First-principles data

[r2SCAN meta-GGA] Mn3Pd4Cu (Fmmm, No. 69): Mn 3d PDOS per atom integrated over occupied states = 5.4, manganese 3d band centre (filled states only, Fermi level at zero) = -3.26 eV, Pd 4d PDOS per atom integrated over occupied states = 9.4, palladium 4d band centre (filled states only, Fermi level at zero) = -3.11 eV, Cu 3d PDOS per atom integrated over occupied states = 9.8, copper 3d band centre (filled states only, Fermi level at zero) = -2.29 eV
[r2SCAN meta-GGA] RuIrP (F-43m, No. 216): closest Ir–P contact distance = 2.39 Å, closest Ru–P contact distance = 2.39 Å
[r2SCAN+rVV10] InCrS3 (P21/m): electron effective mass m* = 1.00 m₀
[r2SCAN meta-GGA] LaNiCu2Al4 (R-3m, No. 166): R(450 nm) = 51 %, R(550 nm) = 52 %, R(633 nm) = 52 %, R(650 nm) = 51 %
[HSE06 hybrid DFT] Hf2Ni2GaBi (I-42d, No. 122): calculated smallest direct band-gap energy Eg,dir = 0.43 eV, calculated band-gap energy (incl. SOC) = 0.40 eV, calculated Eg^dir (with SOC) = 0.40 eV
[r2SCAN meta-GGA] TiCoNi2 (I4/mmm, No. 139): mean ε2 over 800–2500 nm (interband only, no Drude term) = 27
[r2SCAN shifted to the HSE06 gap] Sr2P7Br (P21/m, No. 11): calculated absorption onset relative to the band gap = 0.46 eV, photon energy at which the direct absorption coefficient reaches 10 μm⁻¹ = 2.89 eV, direct-transition absorption coefficient α(589 nm) = 0.00 per μm, theoretical maximum power conversion efficiency of a 0.5 μm thick solar cell from direct absorption = 8.4 %
[r2SCAN+rVV10 shifted to the HSE06 gap] Tl2BeCl4 (P21/m): photon energy at which the direct absorption coefficient reaches 1 μm⁻¹ = 4.66 eV, calculated absorption onset relative to the band gap = 0.09 eV, photon energy at which the direct absorption coefficient reaches 10 μm⁻¹ = 5.15 eV, direct-transition absorption coefficient α(589 nm) = 0.00 per μm, theoretical maximum power conversion efficiency of a 0.5 μm thick solar cell from direct absorption = 0.0 %